| Crystal | Symmetry | Case | Functional | Remark | Surface energy [J/m^2] |
|---|---|---|---|---|---|
| GdScO3(100) surface | Pnma | 11.5 Å slab | DFT (r2SCAN) | doubtful: it includes the strain energy of another functional's geometry | 1.37 |